Cu2ZnGeTe4 (I-4), Fe substituting for Ge, 1 in 4 by PET-OMat-S (machine-learned potential) -> substitution energy E_sub 0.8 eV